When Si4Ge3C [P-43m] is calculated with DFT (PBEsol), the density of states within about 0.4 eV of the Fermi energy is 0.106 states/eV per atom and the SiGe–SiC mixing energy (F-43m endmembers as reference) is 257.5 meV atom⁻¹.
When a Sc-for-Hf substitution (site 2 of 3) in Hf2VC3 [P2/m] (x_Sc = 25%) is calculated with DFT (PBE), the density of states within about 0.4 eV of the Fermi energy is 0.296 states/eV per atom.
We ran DFT (PBEsol) on Ni6PGaSn [P-6] and found that its density of states within about 0.4 eV of the Fermi energy is 0.296 states/eV per atom and its Ni6PSn2–Ni6PGa2 mixing energy (P-62m endmembers as reference) is -0.646 meV atom⁻¹.
When neutral O at an interstitial site in tantalum monoboride [Fm-3m] (32-atom simulation cell) is calculated with r2SCAN meta-GGA, the density of states within about 0.4 eV of the Fermi energy is 0.188 states/eV per atom.
When ZrZnP [P31m] is calculated with DFT (PBE), the density of states within about 0.4 eV of the Fermi energy is 0.537 states/eV per atom.
When a neutral S vacancy (next to 2 Mo and 1 Re) in MoReS2Te2 [Imm2] (24-atom cell) is calculated with r2SCAN meta-GGA, the density of states within about 0.4 eV of the Fermi energy is 0.396 states/eV per atom.
When a Sn-for-Al substitution in L21 VMn2Al (1 out of 8) is calculated with DFT (PBEsol) (remark: doubtful), the density of states within about 0.4 eV of the Fermi energy is 0.698 states/eV per atom, the spin polarisation in the vicinity of the Fermi level is -75.75 %, the cell spin magnetic moment is 14.84 μB and the largest atomic spin magnetic moment is 1.316 μB.
When a Ge-for-Ga substitution in In3GaBr3 [Pm-3m] (1 out of 4) is calculated with DFT-LDA (remark: doubtful), the density of states within about 0.4 eV of the Fermi energy is 0.267 states/eV per atom.
We ran DFT (PBEsol) on NaCl-type tin arsenide (remark: doubtful) and found that its density of states within about 0.4 eV of the Fermi energy is 0.361 states/eV per atom.
We ran DFT (PBE) on ZrWMo2Si4 [Pmm2] and found that its density of states within about 0.4 eV of the Fermi energy is 0.548 states/eV per atom.
When a substitutional Mn impurity in hcp osmium (1 out of 36) is calculated with PW91 (remark: doubtful), the density of states within about 0.4 eV of the Fermi energy is 0.589 states/eV per atom.
We ran DFT (PBEsol) on Fe2GeSi [P-6m2] and found that its density of states within about 0.4 eV of the Fermi energy is 0.788 states/eV per atom, its spin polarisation in the vicinity of the Fermi level is -57.99 % and its largest atomic spin magnetic moment is 1.213 μB.
When Sc2AlCu [P4/mmm] is calculated with DFT (PBEsol), the density of states within about 0.4 eV of the Fermi energy is 0.817 states/eV per atom.
We ran DFT (PBEsol) on TiNbC2 [P4/mmm] and found that its density of states within about 0.4 eV of the Fermi energy is 0.299 states/eV per atom.
When neutral Si on the Pt site (4-fold site) in YPt2Si2 [P4/nmm] (30-atom simulation cell) is calculated with DFT (PBEsol), the density of states within about 0.4 eV of the Fermi energy is 0.364 states/eV per atom.
We ran GFN1-xTB (tight binding) on a neutral vacant C site (site 2 of 4) in NbSi3C4 [P3m1] (32-atom simulation cell) and found that its density of states within about 0.4 eV of the Fermi energy is 0.543 states/eV per atom.
We ran r2SCAN+rVV10 on NbW3S8 [Cm] (remark: doubtful) and found that its density of states within about 0.4 eV of the Fermi energy is 0.224 states/eV per atom.
We ran DFT (PBE) on Au substituting for Ga in SrGaAl2Si [P-3m1] (1 in 8) and found that its density of states within about 0.4 eV of the Fermi energy is 0.335 states/eV per atom.
When a Hf-for-Bi substitution in BiRuO3 [R3c] (1 out of 6) is calculated with rVV10 (remark: doubtful), the density of states within about 0.4 eV of the Fermi energy is 0.565 states/eV per atom.
We ran r2SCAN meta-GGA on an In-for-Sn substitution (site 2 of 2) in SnGeSi3 [R3m] (1 out of 6) and found that its density of states within about 0.4 eV of the Fermi energy is 0.078 states/eV per atom.
When a neutral Sn-on-Nb antisite in A15 Nb3Sn [Pm-3n] (32-atom cell) is calculated with DFT (PBEsol), the density of states within about 0.4 eV of the Fermi energy is 0.921 states/eV per atom.
When a neutral Ga interstitial in Ga [Cmce] (32-atom cell) is calculated with optB88-vdW, the density of states within about 0.4 eV of the Fermi energy is 0.304 states/eV per atom.
When neutral W on the Hf site (site 2 of 2) in Hf3W3C5 [Cm] (33-atom simulation cell) is calculated with r2SCAN meta-GGA, the density of states within about 0.4 eV of the Fermi energy is 0.347 states/eV per atom.
We ran GFN1-xTB (tight binding) on B substituting for C (site 2 of 2) in Si3CGe2 [Cm] (8.33% B) and found that its density of states within about 0.4 eV of the Fermi energy is 0.118 states/eV per atom.
We ran DFT-LDA on a Mn-for-Ni substitution in Co3Ni2Si10 [P-1] (1 out of 4) and found that its density of states within about 0.4 eV of the Fermi energy is 0.327 states/eV per atom.
We ran DFT (PBE) on Li2PdAl [F-43m] and found that its density of states within about 0.4 eV of the Fermi energy is 0.383 states/eV per atom.
When a vanadium-for-Zr substitution in HfZrN2 [P-6m2] (1 out of 9) is calculated with vdW-DF-C09, the density of states within about 0.4 eV of the Fermi energy is 0.288 states/eV per atom.
When a neutral vacant Hf site in HfTaNbC3 [P3m1] (24-atom simulation cell) is calculated with r2SCAN meta-GGA, the density of states within about 0.4 eV of the Fermi energy is 0.258 states/eV per atom.
We ran DFT (PBE) on Zr3CN2 [P-1] and found that its density of states within about 0.4 eV of the Fermi energy is 0.287 states/eV per atom.
We ran DFT (PBEsol) on an O-for-N substitution (site 2 of 3) in HfTi4N5 [R-3m] (x_O = 20%) and found that its density of states within about 0.4 eV of the Fermi energy is 0.422 states/eV per atom.
We ran DFT (PBEsol) on Pt substituting for Pd in MnFePdSi [F-43m] (25% Pt) and found that its density of states within about 0.4 eV of the Fermi energy is 0.478 states/eV per atom, its spin polarisation in the vicinity of the Fermi level is 44.93 %, its cell spin magnetic moment is 19.83 μB and its largest atomic spin magnetic moment is 3.110 μB.
We ran r2SCAN+D4 on a neutral Zn vacancy in Au2ZnSiO4 [P-3m1] (32-atom cell) (remark: doubtful) and found that its density of states within about 0.4 eV of the Fermi energy is 0.626 states/eV per atom.